Calculated properties

Si DB with three O nearest neighbours near the Si(001)/SiO<sub>2</sub> interface (model #2), 2.6 Å into the amorphous SiO2 from interface 1, total charge 0, reaction: Si-H + HF → Si-F + H2
functional: r²SCAN+rVV10
remark: one path at one site in one model; not checked against measurements
barrier for the forward reaction: 1.51 eV
E<sub>a</sub>,rev: 2.78 eV
total-energy change from initial to final state: -1.28 eV

*CH<sub>2</sub>NH<sub>2</sub> → *CH<sub>2</sub> + *NH<sub>2</sub> on the Si-terminated (110) facet of Mo<sub>3</sub>Si
functional: rev-vdW-DF2
remark: this method missed its lab check
barrier height from the adsorbed reactant to the transition state: 1.23 eV